1. WOs2Al in No. 225, point defect Ge_{Al}, 1 in 8: optB86b-vdW (remark: doubtful) density of states within about 0.4 eV of the Fermi level 0.607 states/eV per atom